{"compound": "the gas-phase reaction Rh(allyl)(cod) → Rh(cod) + allyl", "system": "cod: 1,5-cyclooctadiene", "method": "ωB97M-V//PBE0-D3(BJ)", "remark": "not checked against measurements", "reaction enthalpy for bond cleavage at 298 K [kJ mol⁻¹]": 308.4, "G(products) − G(reactants) at 298 K and 1 bar [kJ mol⁻¹]": 251, "G(products) − G(reactants) at 500 K and 1 bar [kJ mol⁻¹]": 210, "G(products) − G(reactants) at 700 K and 1 bar [kJ mol⁻¹]": 171}
{"compound": "gas-phase reaction ZrF4(NHMe2) → ZrF4 + HNMe2", "method": "ωB97M-V//PBE0-D3(BJ)", "remark": "not checked against measurements", "reaction enthalpy for bond cleavage at 298 K [kJ mol⁻¹]": 109.5, "G(products) − G(reactants) at 298 K and 1 bar [kJ mol⁻¹]": 64, "G(products) − G(reactants) at 500 K and 1 bar [kJ mol⁻¹]": 31, "G(products) − G(reactants) at 700 K and 1 bar [kJ mol⁻¹]": -1}
{"compound": "gas-phase reaction Ir(acac)(C4H6) → Ir(C4H6) + acac", "system": "C4H6: butadiene, acac: acetylacetonato", "method": "ωB97M-V//PBE0-D3(BJ)", "remark": "not checked against measurements", "reaction enthalpy for bond cleavage at 298 K [kJ mol⁻¹]": 500.0, "G(products) − G(reactants) at 298 K and 1 bar [kJ mol⁻¹]": 433, "G(products) − G(reactants) at 500 K and 1 bar [kJ mol⁻¹]": 387, "G(products) − G(reactants) at 700 K and 1 bar [kJ mol⁻¹]": 341}
{"compound": "the gas-phase reaction Hf(SH)4 → Hf(SH)3 + SH", "method": "ωB97M-V//PBE0-D3(BJ)", "remark": "not checked against measurements", "reaction enthalpy for bond cleavage at 298 K [kJ mol⁻¹]": 397.3, "G(products) − G(reactants) at 298 K and 1 bar [kJ mol⁻¹]": 347, "G(products) − G(reactants) at 500 K and 1 bar [kJ mol⁻¹]": 313, "G(products) − G(reactants) at 700 K and 1 bar [kJ mol⁻¹]": 278}